Simulation summary

| compound | space group | theory | calculated energy gap [eV] |
|---|---|---|---|
| jadeite (NaAlSi2O6) | C2/c | DFT-HSE06 | 7.4 |
| MgMoB4 | P6/mmm | DFT-r2SCAN | 0.0 |
| KSnBiAs2 | R3m | DFT-HSE06 | 0.5 |
| Li2PbSe2 | P-3m1 | DFT-HSE06 | 2.2 |
| ordered Rb0.25Na0.75MgF3 | Cmcm | DFT-r2SCAN | 7.7 |
| Na2In | Cmcm | r²SCAN+rVV10 | 0.0 |
| Si2B3ON5 | Cm | GW (G0W0@r²SCAN) | 6.6 |
| bromine pentafluoride | Cmc2_1 | r²SCAN+rVV10 | 4.1 |
| orthorhombic CaGe2O5 | - | DFT-HSE06 | 4.9 |
| LiAgGe2Te3 | Cm | DFT-r2SCAN | 0.8 |
| ordered BaHf0.5Zr0.5O3 | P4/mmm | DD-r²SCANH with spin-orbit coupling | 5.8 |
| BaMg3In2 | P6/mmm | DFT-PBEsol | 0.0 |